Task: estimate the HSEsol result for Sc$_4$AlInN$_6$ (No. 12).
Answer: theoretical E$_g$^dir 2.779 eV

Q: What does HSE06@PBE give for the (010) surface plane of Na$_5$LiC$_6$ (No. 44) (12.1 Å film)?
A: The theoretical E$_g$^dir is 4.664 eV.